DFT results

Within r2SCAN meta-GGA, a neutral vacancy on the F sublattice in F6IrY in R-3 (F-rich) is found to have an unrelaxed E_form of 5.37 eV and a net moment change of 1 μ_B.